DFT results

4H-SiC, In_Si, 4H polytype, charge 0, spin 1/2, on the hexagonal site of Si, about C1 symmetry, nucleus: C with 3 Si at 1.84 to 1.86 Å and 1 In at 2.13 Å, 3.47 Å from the atom with the most spin; DD-PBE0 on HSE06 geometries; isotropic ¹³C hyperfine coupling constant: 12.2 MHz; dipolar ¹³C hyperfine coupling constant T (A∥ = a_iso + 2T): 16.8 MHz; integrated spin magnetization in the atom's Voronoi volume: 0.165 electrons
bare (100)-oriented silicon surface with asymmetric dimers in a primitive (2×2) pattern, C atom (bonded to 3 H and C; C-C 1.51 Å) of intact adsorbed AlEt3, adsorption density 0.85 nm⁻²; HSE06 ΔSCF on r2SCAN+rVV10 geometries (remark: its lab check passed, but had no case like this; at best metastable, as a reacted form is lower); C 1s binding energy (referenced to the vacuum level of the adsorbate-free surface, calibrated to one measured line): 289.32 eV
H2_ads + I_ads -> HI_ads + H_ads on t-MoSi2(112) (Si-terminated); rev-vdW-DF2 (remark: not checked against measurements); reaction energy for separately adsorbed reactants and products: 0.80 eV
gas-phase reaction GaMe3(py) → GaMe3 + pyridine, py: pyridine; PBE0-D3(BJ); Ga-N bond distance to the departing ligand in the reactant complex: 2.160 Å; total bond order to the leaving ligand (Wiberg-Mayer analysis): 0.40; relaxed force constant (1/compliance constant) of the scissile bond: 72 N/m; QTAIM charge of the leaving ligand in the reactant: 0.09 e; bond snapping energy (electronic, unrelaxed fragments): 100 kJ/mol
inward migration of hydrogen at the aluminum-terminated θ-CuAl2(001) surface, H_ads → H_sub for the weakest-bound of 7 adatoms per cell (9.6 atoms nm⁻²), minimum-energy sites, subsurface site taken within the first 2.15 Å, coadsorbates staying on the surface; r2SCAN+rVV10 on rescaled rev-vdW-DF2 geometries (remark: not checked against measurements; the saddle leads to a state with another adatom moved); effective barrier for the overall process, ZPE not included: 0.71 eV
(101)-oriented α-cristobalite SiO2 with 4.9 single surface silanol groups per square nanometer, etch step (*O)3SiH + HF(g) + H2O(g) → (*O)2SiHF + *OH + H2O(g) (HF breaking the Si-O back bond, with H2O as the proton's relay), 1.63 nm² supercell; HSE06-D3(BJ)//r2SCAN+rVV10; lowest unoccupied energy level of the slab relative to vacuum after the reaction step and removal of any gaseous product: -1.26 eV
interstitial Ni inside the layer in free-standing monolayer 2H-MoSe2; rev-vdW-DF2 (remark: the same atoms are lower as another defect; not checked against measurements); zero-charge defect formation energy, bulk fcc nickel reservoir: 2.26 eV
amorphous Al2O3 with 7.2 OH/nm², reaction O-H* + MoCl5 → O-MoCl4* + HCl at a full inhibitor layer of hexafluoroacetylacetone (enol) (bound by Hhfac + OH* → C5HO2F6* + H2O; 2.7 per nm²), less one molecule per cell,, 1.11 nm² supercell, gas pressure 10 Pa; transition-state theory on optB88-vdW//r2SCAN+rVV10 (remark: not checked against measurements; one patch of a glass that a learned potential made; the slab has a lower form; with estimated vibrations); common logarithm of the net per-site reaction rate in s⁻¹ at 250 °C, competition from other reactions ignored: 0.8; common logarithm of the net per-site reaction rate in s⁻¹ at 400 °C, competition from other reactions ignored: 0.2; common logarithm of the net per-site reaction rate in s⁻¹ at 550 °C, competition from other reactions ignored: -0.2
CF2 on AlN(0001) with the top Al atoms 75% NH2- and 25% NH3-covered, coverage 1.00 per nm², reacted: CHF2 (with H from the surface, on N); r2SCAN+rVV10 (remark: not checked against measurements; the slab has an unscreened polarization field; other products may be lower); energy of reactive adsorption from the gas phase, negative for exothermic adsorption: -2.91 eV
bare Ru(0001), full inhibitor layer of 1-octanethiol (bound by OctSH → C8H17S* + ½ H2), 1.57 nm² cell, 5.7 molecules per nm²; r2SCAN+rVV10 (remark: this method missed its lab check on layers' densities and losses); layer-averaged reaction energy per molecule: -2.77 eV; ΔE for re-adding the most weakly bound molecule to the layer: -2.88 eV
amorphous In-Ga-Zn oxide (In:Ga:Zn = 2:1:2), O atom (bonded to 1 Ga and 2 Zn at 1.82 to 1.95 Å), defect-free, quenched sample 2; LAK on r2SCAN geometries (remark: such values missed their lab check; a learned potential made the glass); ¹⁷O quadrupolar coupling constant C_Q: 4.58 MHz
reaction Ti(N(CH3)2)2(C2H4)Cl* → Ti(N(CH3)2)2Cl* + C2H4* on Al-terminated Al3Ti(110); RPBE//rev-vdW-DF2 (remark: DFT didn't follow the whole path); activation barrier relative to the adsorbed reactant: 0.55 eV
an O vacancy near the interface of HfO2/SiO2 on Si0.75Ge0.25(001) strained to Si, 1.2 Å into the amorphous SiO2 from interface 1, the upper (001) face of Si0.75Ge0.25 against SiO2, total charge 0, reaction: Si-Si + H2 → Si-H + H-Si; r2SCAN + transition-state theory with a kT/h prefactor (remark: one path at one site in one model; not checked against measurements); log10 of the zero-point-energy-corrected forward reaction frequency in Hz (s⁻¹) at 125 °C: -12.8; log10 of the zero-point-energy-corrected forward reaction frequency in Hz (s⁻¹) at 400 °C: -2.1; log10 of the ZPE-corrected reverse rate constant in s⁻¹ at 125 °C: -25.7; log10 of the ZPE-corrected reverse rate constant in s⁻¹ at 400 °C: -9.7
RuSi growth by thermal ALD on CsCl-type RuSi(110) with Ru/Si termination (Ru(CO)5 pulsed first, SiH2Cl2 second), doses: 10 Pa for 2 s then 100 Pa for 10 s, with 5 s purges; a mean-field microkinetic model on rev-vdW-DF2 (worse than guessing on published processes) (remark: this model missed its lab check; growth from the precursor alone may be false; the model has no sink for the precursor's carbon, so any that stays limits growth; some by-products' volatility is assumed; by-products leave only because the model's crowding weakens their binding; unlimited, CVD-like growth from an endless supply of gas, off the film's composition, with solid C favoured); net growth per cycle (GPC) of Ru at 100 °C: 1.3 atoms/nm²; net growth per cycle (GPC) of Si at 100 °C: 1.9 atoms/nm²; net growth per cycle (GPC) of Ru at 200 °C: 260 atoms/nm²; net growth per cycle (GPC) of Si at 200 °C: 400 atoms/nm²; net growth per cycle (GPC) of Ru at 400 °C: 130000 atoms/nm²; net growth per cycle (GPC) of Si at 400 °C: 200000 atoms/nm²
an extra Ni atom in amorphous CaMgSi2O6, mean over cells' lowest sites; DD-PBE0 on r2SCAN geometries (remark: not checked against measurements; a learned potential made the glass); ε(+2/+1) − Ev: 4.62 eV; ε(+1/-1) − Ev: 5.89 eV
aqueous-phase attack of the H2PO4⁻ ion that cleaves the Si–N bond of Si(NH2)3-N(SiH3)2 (a cluster representing silicon nitride), explicit solvation by 3 further H2O, 1 mol dm⁻³ etchant, by an associative mechanism; LC-ωPBE-D3(BJ)/SMD//B3LYP-D4 (remark: this method missed its lab check); Gibbs free energy change from the separated reactants to the product complex at 25 °C: -71.5 kJ/mol
OH-terminated β-Ga2O3(010) (5.8 terminal and 5.8 bridging groups per nm²) after exchange of 11.6 OH groups per nm² for chlorine, reaction OH(surface) + 1/2 Cl2(g) → Cl(surface) + 1/2 O2(g) + 1/2 H2(g), surface unit cell of 1.37 nm²; r2SCAN+rVV10 (remark: not checked against measurements; a rebuilt layer, which a real surface needn't reach); mean reaction energy between zero coverage and this coverage: 1.52 eV
gaseous C2F6, name: hexafluoroethane; binary-encounter-Bethe (BEB) theory on Hartree-Fock orbitals with an ωB97M-V threshold (remark: its ionization threshold is unsure); peak electron-impact total ionization cross section (TICS): 8.06 Å²
scandium substituting for aluminum at the 180-degree domain wall on (21-30) in wurtzite AlN, IDB* inversion domain boundary, kinks every 2½ unit cells, wall step by motion of these kinks, defect charge 0, 1 defect per 123 Å² of wall; r2SCAN+rVV10 (remark: not checked against measurements); ΔE‡ of the domain-wall step through the defect, easier direction: 1.288 eV; Ea for the wall step through the defect, harder direction: 1.297 eV; highest overall energy barrier for domain-wall motion past the defect in the easier direction: 1.618 eV; maximum cumulative energy rise as the domain wall passes the defect, harder direction: 1.685 eV; energy barrier for moving the defect-free domain wall over the same wall area: 1.518 eV
amorphous In-Ga-Zn oxide (In:Ga:Zn = 1:3:2), In atom (neighbours O at 2.05, 2.07, 2.14, 2.15 and 2.40 Å; nearest metal In at 3.35 Å; 4.3 Å from the defect) at an O vacancy (charge +1; the missing O was bonded to 2 Ga and 1 Zn; nearest metals Ga at 1.7 Å, Ga at 1.8 Å, Zn at 2.0 Å, Ga at 2.7 Å and Zn at 3.4 Å); LAK on r2SCAN geometries (remark: a learned potential made the glass; this form is never the stable one in HSE06); atomic s spin population ρs in the PAW sphere: 0.001 electrons; atomic p spin population (PAW sphere): 0.001 electrons; d spin density integrated over the atom's PAW sphere: 0.000 electrons
gaseous InCl(NH2), name: amidochloroindium; ωB97X-D3(BJ); ZPE: 0.694 eV; lowest harmonic wavenumber ν̃_min: 110 cm^-1; highest ν_harm: 3641 cm^-1
gaseous Sn(OH)(acac), name: (acetylacetonato)(hydroxo)tin; ωB97X-D3(BJ); net Hirshfeld charge on the Sn atom: 0.45 e; net Hirshfeld charge of the hydroxide ligand: -0.29 e; Hirshfeld charge on the acac ligand: -0.15 e
low-density amorphous InGaZnO4 (5.24 g/cm³), nearest metal to an H on metal at an O vacancy holding two H (charge 0); r2SCAN ΔSCF (remark: not checked against measurements; a learned potential made the glass; some sites include a lasting rearrangement of the glass); Ga 2p binding energy minus its mean value in the defect-free film (averaged over 8 Ga sites): 0.12 eV; Ga 2p CLS (min. of 8 Ga sites, site BE minus average Ga BE in the defect-free film): -0.09 eV; Ga 2p BE shift vs. the defect-free film's Ga mean (highest of 8 sites occupied by Ga): 0.28 eV; 1σ of the Ga 2p CLS (N = 8 sites with Ga as that atom): 0.15 eV
Cl segregated to the coincidence interface between Rh(111) and N-terminated wurtzite AlN(000-1), A = 0.75 nm² per solute, coincidence lattice of 4:3 surface meshes, azimuthal rotation 30°, AlN strained by -0.1% and -0.1%; PBEsol (remark: not checked against measurements; an idealized interface, with no sites tried inside the AlN); segregation energy at the preferred site with respect to the substitutional position in bulk Rh (negative = exothermic): -1.62 eV
an extra Ru atom in hydrogenated amorphous silicon, with 10% H, charge +1, Fermi level at mid-gap, mean over cells' lowest sites; PBEsol on r2SCAN geometries (remark: not checked against measurements; a learned potential made the glass; an electronic state is unsure; charge or spin leaves the guest in some cells; the glass settled further in some cells); solution energy referenced to bulk Ru: -0.31 eV; solution energy referenced to the isolated Ru atom: -8.08 eV
SiF(SiH3)3 + NH3 reaction yielding HF + Si(NH2)(SiH3)3 in water, undissociated solutes at 1 mol L⁻¹ in pure water, no explicit solvent molecules; DLPNO-CCSD(T)/CBS//B3LYP-D4 plus ωB97M-V/SMD solvation (remark: checked against only a few measurements; the continuum hydrates HF too weakly); ΔrG(25 °C): 64.6 kJ/mol
hydroxylated monoclinic ZrO2 (-111) facet with 4.5 μ-OH groups per nm², surface O atom (bonded to H, O and Zr; donating an H bond to F; 0.2 Å above the adsorbate-free surface's top heavy atom) beside reacted F2 (split into 2 × F (on Zr)), adsorption density 0.75 nm⁻²; r2SCAN+rVV10 (remark: other products may be lower); oxygen–hydrogen bond length: 1.01 Å; internuclear distance of the oxygen-oxygen bond: 1.46 Å; oxygen–zirconium bond length: 2.28 Å; H···F hydrogen-bond length (as donor): 1.56 Å
Al1 Ni1 [No. 221], diffusion of interstitial C, P_CH4 = P_H2 = 1 bar, hypothetical dilute solution with compound formation suppressed; r2SCAN + harmonic transition-state theory (remark: not checked against measurements); common logarithm of the permeability coefficient in atoms per metre per second at 100 °C: -32.6; common logarithm of the permeability coefficient in atoms per metre per second at 400 °C: -5.7; common logarithm of the permeability coefficient in atoms per metre per second at 800 °C: 7.1
Ga1 N1, Ru_Ga, spin state with total moment 1 μB for defect charge +2 and 0 μB for defect charge +1; DD-r2SCAN (remark: such values missed their lab check); vertical transition energy for radiative electron capture, initial charge state +2: 2.49 eV; vertical photoionisation energy for electron release from charge state +1: 3.45 eV; vertical optical emission energy, defect to valence band, charge +1 before capture: 0.24 eV; vertical photoionisation energy for hole release from charge state +2: 1.20 eV
bixbyite In2O3 [No. 206], Sc_In, C2 site of the In sublattice, no net charge, 1x10^20 defects per cm^3; PBEsol (partly with r2SCAN force constants) + T-matrix and Boltzmann transport (remark: the same calculation in r2SCAN missed its lab check); avg. phonon-defect scattering rate (ΔIFC only, f = 0.5 THz): 0.00049 ns⁻¹; avg. phonon-defect scattering rate (ΔIFC only, f = 1 THz): 0.011 ns⁻¹; avg. phonon-defect scattering rate (ΔIFC only, f = 1.5 THz): 0.078 ns⁻¹; avg. phonon-defect scattering rate (ΔIFC only, f = 2 THz): 0.33 ns⁻¹; avg. phonon-defect scattering rate (ΔIFC only, f = 3 THz): 1.7 ns⁻¹; avg. phonon-defect scattering rate (ΔIFC only, f = 4 THz): 3.9 ns⁻¹
amorphous SiO2 on amorphous InGaZnO4, Si atom (bonded to 3 O at 1.64 to 1.68 Å and 1 N at 1.69 Å; bonded to the added N; at the interface) at an O vacancy with added N (charge -1; 0.9 Å into the amorphous InGaZnO4 from the interface) in a stack; PBEsol ΔSCF on HSE06 geometries (remark: atoms' shifts narrowly missed their lab check; one small model of the interface; the frozen core made Si's shifts 12% too large in test molecules); Si 2p core-level shift with respect to the mean binding energy in the interior of a-SiO2 without the defect: -1.52 eV; Si 2p initial-state shift with respect to the average binding energy in the interior of the amorphous SiO2 without the defect: -0.83 eV; Si 2p CLS, screening part (ref. mean line inside defect-free a-SiO2): -0.69 eV
cristobalite-like GeSe2 [No. 122], P_i; DD-RSH-CAM (remark: a lower state may be missing; this method missed its lab check on levels); emission linewidth at 300 K for electron capture by the 0 charge state: 0.46 eV